Cs₃TaSe₄ (I4̄2m), at 1.5 GPa | HSE06 | theoretical band-gap energy 3.09 eV